| formula | space group | case | method | formation energy [eV] |
|---|---|---|---|---|
| NaCaLa4Pt6As6 | R-3 | neutral lanthanum monovacancy (V_La), La-rich growth conditions | PBEsol | 5.36 |
| Cs3WAsSe3 | Pnma | neutral selenium monovacancy (V_Se), Se-rich growth conditions | r2SCAN | 3.39 |
| WTeO6 | R-3 | neutral oxygen monovacancy (V_O), O-rich growth conditions | HSE06 | 1.59 |
| Nb17V16Ge15 | Cm | neutral niobium monovacancy (v_Nb), Nb-rich growth conditions | r2SCAN | 0.01 |
| Sm4RhSn4 | Pnma | neutral tin monovacancy (V_Sn), Sn-rich growth conditions | r2SCAN | 2.12 |
| NiAlBO4 | Pnma | neutral oxygen monovacancy (V_O), O-rich growth conditions | r²SCAN+U | 6.52 |
| YRh2Si2 | I4/mmm | neutral yttrium monovacancy (V_Y), Y-rich growth conditions | r2SCAN | 4.34 |
| CeZnZr3N6 | Cmc21 | neutral N vacancy, N-rich | r2SCAN | 1.60 |
| TiRh2Cu | P42/mmc | neutral titanium monovacancy (V_Ti), Ti-rich growth conditions | r2SCAN | 4.24 |
| chalcopyrite beryllium silicon nitride | - | neutral nitrogen monovacancy (V_N), N-rich growth conditions | r2SCAN | 6.28 |
| Li8Sr8Mg2Ga8Al13SiN31 | P1 | neutral gallium monovacancy (V_Ga), Ga-rich growth conditions | r2SCAN | 1.35 |
| La3Bi2Ga3O12 | P1 | neutral Ga vacancy, Ga-rich | r2SCAN | 4.12 |
| Be2SnGe2As2Te | P-4m2 | neutral germanium monovacancy (V_Ge), Ge-rich growth conditions | r²SCAN+rVV10 | 0.37 |
| InGaAs2 | Pca21 | neutral In vacancy, In-rich | r²SCAN+rVV10 | 3.60 |
| Lu4Cu3Ag | Im-3m | neutral copper monovacancy (V_Cu), Cu-rich growth conditions | r2SCAN | 1.29 |
| InZr2N2 | P4/nmm | neutral In vacancy, In-rich | r2SCAN | 0.29 |